Sc2InGaN4 [Pm] by r²SCAN (remark: without LO-TO splitting) => ω_max(Γ) 652 1/cm